DFT results

According to DFT-LDA, the InZnAsSe(11-20) surface [R3m] (4.2 Å film) (remark: doubtful: it includes the strain energy of another functional's geometry) has an E_surf of 0.5 J/m^2.
At the HSEsol level, the (0001) surface of Mg3V2O8 [R-3m] (4.6 Å film) (remark: doubtful: it includes the strain energy of another functional's geometry) shows an E_surf of 2.1 J/m^2.
According to MACE-MPA-0 (machine-learned potential), the Ni5Pt2Fe2(100) surface [C2/m] (12.0 Å film) has an E_surf of 1.7 J/m^2.
At the HSE level, the ordered SnS0.5Te0.5(010) surface [Pmc2_1] (9.2 Å film) (remark: doubtful: the cells may differ in a second way, such as a distortion that only some of them made, so their differences needn't come from the stated change) shows an E_surf of 0.2 J/m^2.